First-principles data

Compound; Case; Theory; Remark; O 1s XPS binding energy shift (initial-state approximation) referenced to the mean of all O sites in the defect-free film [eV]; Initial-state oxygen 1s core-electron binding energy minus that of the same atom without the defect [eV]
amorphous indium gallium zinc oxide with an atomic ratio of In:Ga:Zn = 1:4:1; "O atom (neighbours Ga at 1.85 Å (which has 4 O), Ga at 1.87 Å (4 O), Ga at 1.91 Å (5 O); 2.41 Å from the defect) at an O vacancy (charge +2; the missing O was bonded to 1 In and 3 Ga; nearest metals Ga at 2.1 Å, Ga at 2.2 Å, Ga at 2.3 Å, In at 2.5 Å and Ga at 3.1 Å)"; DFT-r2SCAN; "not checked against measurements; a learned potential made the glass; includes a lasting rearrangement of the glass; without the cell's charged background, about 0.2 eV higher per unit of positive charge; with the core hole its sign may differ"; 0.52; 0.75